We ran DFT (PBEsol) on Hf3 Mg1 N1 (No. 221) and found that its E_f is -0.75 eV per atom. We ran vdW-DF3-opt2 on Al1 Cs1 Si1 (No. 194) and found that its E_f is -0.06 eV per atom.